Computed values

Calculations on H in an interstitial position in 4H-SiC (polytype 4H, defect charge +1, defect conc. 1E20/cm3, excl. free-carrier scattering, directional avg.) with r2SCAN + T-matrix and Boltzmann transport (remark: this method missed its lab check on dopants that give free carriers; the defect's scattering is probably a little low; rough, as an atom is too loosely held to be harmonic) yield a relative reduction in κph (300 K) of 45 % and a defect contribution to the thermal resistivity at 300 K of 1.9 m K/kW.